First-principles data

Calculations on a Si atom (in C3H9Si; bonded to 3 C, and to O of the surface) of reacted SiHMe3 (split into C3H9Si (on O) and H (on Zr)) on bare monoclinic ZrO2(-111) (coverage 0.75 per nm²) with HSE06 ΔSCF on r2SCAN+rVV10 geometries (remark: not checked against measurements; other products may be lower) yield a core-level Si 2p3/2 binding-energy shift (relative to Si bonded to H and 3 C in gaseous SiHMe3) of 0.06 eV.